At the DFT (LDA) level, YZnRhGe2 (space group I-4m2) shows a mean density of states in a window of roughly ±0.4 eV centred on E$_{F}$ of 0.437 states/eV per atom. At the rVV10 level, a Hf atom occupying a Ti lattice site in 1T-TiSe$_{2}$ (11.1% Hf) shows a mean density of states in a window of roughly ±0.4 eV centred on E$_{F}$ of 0.376 states/eV per atom. According to DFT-PBEsol, a Ti atom occupying a Sn lattice site in Cu3Au-type Ni$_{3}$Sn (25% Ti) has a mean density of states in a window of roughly ±0.4 eV centred on E$_{F}$ of 0.745 states/eV per atom. According to DFT-r2SCAN, a neutral Sn-site vacancy in rhombohedral In$_{5}$Sn (space group R32) (24-atom cell) (remark: doubtful) has a mean density of states in a window of roughly ±0.4 eV centred on E$_{F}$ of 0.466 states/eV per atom. At the HISS level, Y substituting for La (site 2 of 2) in La6PSb5 (space group C2/m) (1 in 18) shows a mean density of states in a window of roughly ±0.4 eV centred on E$_{F}$ of 0.084 states/eV per atom. According to r2SCAN+SOC, a Si atom occupying a Ge lattice site in orthorhombic LaPd$_{2}$GeSb (space group Cmme) (1 in 6) has a mean density of states in a window of roughly ±0.4 eV centred on E$_{F}$ of 0.409 states/eV per atom. At the TM level, rhombohedral Hf$_{2}$V$_{3}$Pt (space group R$\bar{3}$m) shows a mean density of states in a window of roughly ±0.4 eV centred on E$_{F}$ of 0.860 states/eV per atom. At the optPBE-vdW level, Ba substituting for La in La2Pt3Ga4Al (space group P-4m2) (1 in 8) shows a mean density of states in a window of roughly ±0.4 eV centred on E$_{F}$ of 0.572 states/eV per atom. At the DFT-HSE06 level, a neutral Al antisite on the P site in NiAs-type AlP (72-atom cell) shows a mean density of states in a window of roughly ±0.4 eV centred on E$_{F}$ of 0.101 states/eV per atom. According to DFT-PBEsol, a Hf atom occupying a Nb lattice site in cubic NbMo (space group Pm$\bar{3}$m) (6.25% Hf) has a mean density of states in a window of roughly ±0.4 eV centred on E$_{F}$ of 0.722 states/eV per atom. At the N12 level, Bi substituting for Se (site 6 of 9) in Ti2Sn3SSe9 (space group P1) (1 in 18) shows a mean density of states in a window of roughly ±0.4 eV centred on E$_{F}$ of 0.306 states/eV per atom. According to DFT-PBEsol, a neutral Pt-site vacancy in orthorhombic NbPtPd$_{4}$ (space group Cmmm) (36-atom cell) has a mean density of states in a window of roughly ±0.4 eV centred on E$_{F}$ of 0.679 states/eV per atom.